DFT results

With optB88-vdW//rev-vdW-DF2, we obtain for the surface reaction MoO(NH2)(OH)(ads) → MoO(NH2)(ads) + OH(ads) on Mo/N-terminated β-Mo2N(001) (remark: this method puts whole depositions too far uphill) a reaction energy (each species adsorbed separately) of 0.05 eV.